At the PBEsol level, diffusion of the O vacancy along the (-101) twin boundary in monoclinic HfO2 (charge +2) (remark: not checked against measurements; no finite-size charge correction) shows a migration barrier (along [010]) of 1.68 eV, a migration barrier (along [-10-1]) of 1.28 eV and a migration barrier in the easiest direction minus the bulk's of 0.51 eV.
According to HSE06, an O vacancy with added 2 H near the interface of amorphous SiO2 on amorphous InGaZnO4 (model 2) (0.5 Å into the amorphous InGaZnO4 from interface 1) (remark: one site in one model; the passivant doesn't stay bonded at the defect) has a net spin moment (charge state +4) of 0.00 μB.
According to ωB97M-V/SMD//B3LYP-D4 with no outer waters, the aqueous species SeO3(OH)⁻ (tetrahedral, singlet) has a Wiberg bond order from Se to oxo of 1.06 and a Wiberg bond order from Se to hydroxide of 0.65.
According to transition-state theory on optB88-vdW//r2SCAN+rVV10, bis(ethylbenzene)molybdenum adsorbed on a full inhibitor layer of acetylacetone (enol) (bound by Hacac → C5H7O2* + ½ H2; 3.3 per nm²), less one molecule per cell, on bare Mo(110) (1.54 nm² cell) (remark: not checked against measurements; with estimated vibrations) has a Arrhenius activation energy of molecular desorption (250 °C) of 0.99 eV, a log10 of the rate constant of molecular desorption in s⁻¹ (150 °C) of 6.6, a log10 of the rate constant of molecular desorption in s⁻¹ (250 °C) of 8.9 and a log10 of the rate constant of molecular desorption in s⁻¹ (350 °C) of 10.4.
According to r2SCAN+rVV10, an (010)-oriented 180° domain boundary in polar orthorhombic ZrO2, space group Pca2_1 (with the tetragonal pattern kept and the polar layers in register, strained across the polar axis by +3% along a and 0% along b) (remark: not checked against measurements) has a wall energy of 268.7 mJ/m², a barrier for the whole wall to move one step (with oxygen staying in its cation tetrahedron) of 31.8 mJ/m², a field that removes the barrier for the whole wall to move at 0 K (with oxygen staying in its cation tetrahedron) of 2.1 MV/cm, a change in polarization across the wall (with oxygen staying in its cation tetrahedron) of 93.2 μC/cm² and an expansion across the wall of 11 pm.
According to r2SCAN+rVV10, the etch step *RhF + *F → RhF2(g) (the Rh is an adatom, and takes F from the terrace) on Rh(111) with 1.0 F per nm² on its terrace (0.99 nm² cell) (remark: r2SCAN+rVV10's magnetism here may be an artefact) has a zero-point correction to the activation barrier of -0.01 eV.
At the r2SCAN+rVV10 level, the reaction HfCl4 → HfCl3* + Cl* at a full inhibitor layer of (dimethylamino)trimethylsilane (bound by SiMe3(NMe2) + H* → SiC3H9* + C2H7N; 2.8 per nm²) on Cu2O(100) with 5.6 bridging OH/nm² (model of native copper oxide) (1.43 nm² cell) shows a Bader charge of the reacting Cu atom at the transition state of 0.60 e, a Bader charge of the reacting O atom at the transition state of -1.19 e, a Bader charge of the reacting Hf atom at the transition state of 2.43 e and a Bader charge of the reacting Cl atom at the transition state of -0.67 e.
According to RPBE, the Al adatom on Al-terminated L12 Al3Lu(110) (ideal cut, lowest-energy termination) (remark: not checked against measurements; this ideal face wouldn't be stable in equilibrium) has an effective formation energy (against the bulk, stoichiometric crystal at 300 °C) of 0.09 eV.
At the DD-RSH-CAM level, Be(Ge) in ordered Ge0.25Si0.75 (P-4m2, no. 115) (an ordered alloy) (remark: a further charge may be stable; this method missed its lab check) shows a highest stable charge of 0.00 e and a lowest stable charge of -2 e.
According to transition-state theory on optB88-vdW//r2SCAN+rVV10, the reaction SiMe3Cl → SiMe3* + Cl* (SiMe3Cl = chlorotrimethylsilane) on clean W(110) (1.13 nm² cell, gas at 10 Pa) (remark: r2SCAN+rVV10 missed its lab check on sticking probabilities) has a log10 of the rate constant of the reaction from the adsorbed state in s⁻¹ (250 °C) of 6.6.
According to RPBE, Ti3 cluster on Ir(111) (lowest form found, unreacted with the surface) (remark: the same calculation in r2SCAN+rVV10 missed its lab check) has a binding energy per atom against isolated adatoms (positive if bound) of -0.29 eV, an energy to detach one atom as an isolated adatom of -0.45 eV, an energy per atom relative to the bulk metal of -0.99 eV and a binding energy per atom against free atoms (positive if bound) of 5.81 eV.
According to r2SCAN, an O atom (bonded to 2 In and 2 Zn; 3.96 Å from the defect) at an O vacancy (charge 0; the missing O was bonded to 1 In, 2 Ga and 1 Zn; nearest metals Ga at 1.6 Å, In at 1.7 Å, Ga at 2.5 Å, Zn at 2.6 Å and In at 3.8 Å) in In-Ga-Zn oxide (amorphous, 1:2:1 metal atomic ratio) (remark: not checked against measurements; a learned potential made the glass; with the core hole its sign may differ) has an initial-state O 1s binding-energy shift (relative to its element's mean in the defect-free film) of -0.27 eV and an initial-state O 1s binding-energy shift (relative to the same atom without the defect) of -0.16 eV.
According to r2SCAN, an O atom (bonded to 1 In and 3 Zn; 2.67 Å from the defect) at an O vacancy (charge +2; the missing O was bonded to 1 In and 3 Zn; nearest metals Zn at 2.2 Å, Zn at 2.6 Å, In at 2.7 Å, Zn at 2.7 Å and Zn at 3.3 Å) in amorphous In-Ga-Zn oxide (In:Ga:Zn = 3:1:1) (remark: such values missed their lab check; a learned potential made the glass) has a quadrupole coupling C_Q of ¹⁷O of 2.09 MHz and a field-gradient asymmetry η of 0.37.
According to B2GP-PLYP-D3(BJ)//ωB97X-D3(BJ), ion-pair production in the gas phase (e + RhF2Cl → RhF2⁺ + Cl⁻ + e) (remark: not checked against measurements) has a thermochemical threshold energy at 0 K of 9.24 eV.
At the r2SCAN+rVV10 level, the reaction SiH2(NEt2)2 → SiH(NEt2)2* + H* (SiH2(NEt2)2 = bis(diethylamino)silane) at a full inhibitor layer of (dimethylamino)trimethylsilane (bound by SiMe3(NMe2) → SiC5H14N* + ½ H2; 1.9 per nm²) on bare Ru(0001) (1.57 nm² cell) (remark: not checked against measurements; the inhibitors move aside, over an unknown barrier; the top may be a constrained point on the way into the layer) shows a transition-state energy (relative to the separated reactants) of 0.07 eV.
At the PBEsol level, wurtzite AlN with Y on 33.3% of the cation sites ((0001) film at +1% biaxial strain, one quasi-random Al32Y16N48 cell, single domain) (remark: the same calculation in r2SCAN+rVV10 missed its lab check) shows a piezoelectric constant d33,f of a clamped film (along its normal) of 12.19 pm/V.
According to optB88-vdW//rev-vdW-DF2, the reaction NbH3(Cp)* → NbH3* + (Cp)* on Si-terminated NbSi2(10-12) (remark: the same calculation in rev-vdW-DF2 missed its lab check; the surface itself rearranges; only an estimate, as no saddle converged) has an activation barrier from the adsorbed reactant of 2.92 eV.
According to r2SCAN+rVV10 on rescaled rev-vdW-DF2 geometries, one indium atom incorporated on the aluminum sublattice of CoAl at 4.1 Å below the Al/Co-terminated (110) face (remark: the same calculation in rev-vdW-DF2 missed its lab check on pure metals; the slab may have a lower magnetic state) has a substitution energy (In taken from gaseous InH3 minus 3/2 H2, Al returned to solid Al) of 0.26 eV.
According to ωB97M-V without VV10//ωB97X-D3(BJ), gaseous CH3CF=CH2 (name: 2-fluoropropene) has a dipole moment of 1.62 D and a mean static electronic polarizability of 6.04 Å³.
At the RPBE//rev-vdW-DF2 level, WI3 on Si-terminated tetragonal WSi2(112) (remark: the same calculation in rev-vdW-DF2 missed its lab check on binding energies) shows a harmonic free energy of adsorption at 10 Pa (200 °C) of -2.92 eV, a harmonic free energy of adsorption at 10 Pa (300 °C) of -2.62 eV and a harmonic free energy of adsorption at 10 Pa (400 °C) of -2.33 eV.
According to PBEsol (partly with r2SCAN force constants) + T-matrix and Boltzmann transport, H(i) in beta-Si3N4 (charge +1, no free-carrier scattering, 1e20 defects/cm³, 300 K, relaxation-time approximation) (remark: the same calculation in r2SCAN missed its lab check on dopants that give free carriers; the defect's scattering is probably a little low; this method makes the pure crystal's conductivity far too high) has a phonon frequency (below which 50% of the heat is carried) of 4.5 THz and a phonon mean free path (below which 50% of the heat is carried) of 230 nm.
According to r2SCAN+rVV10, BCl2 adsorbed on α-cristobalite SiO2(101) with 4.9 single silanols per nm² (coverage 0.61 per nm², reacted: split into BOHCl (with OH from the surface, unbound) and Cl (on Si), 1 B-Cl bond opened) (remark: this method missed its lab check; other products may be lower) has a reactive adsorption energy from the gas (negative if exothermic) of -0.87 eV.
At the PBEsol ΔSCF on r2SCAN+rVV10 geometries level, a Si atom (in C4H12NSi; bonded to 2 H and N, and to Si of the surface) of the adsorbed product of the step Si-H* + SiH2(NEt2)2 → Si-SiH2(NEt2)* + HNEt2 on 2×1-reconstructed Si(100) slab with both atoms of every dimer singly H-terminated (coverage 0.85 per nm²) (remark: its lab check passed, but had no case like this; the product may have lower forms) shows a core-level Si 2p3/2 binding energy (from the vacuum level of the adsorbate-free surface, calibrated to one measured line) of 104.90 eV and a core-level Si 2p3/2 binding-energy shift (relative to the substrate's own line) of 0.91 eV.
According to r2SCAN-D4//ωB97X-D3(BJ), gaseous Zr(OH)⁺ (triplet, cation of: hydroxozirconium) (remark: the singlet is spin-contaminated, so the true gap is probably about twice this) has an electronic energy of the singlet relative to the triplet of 0.22 eV.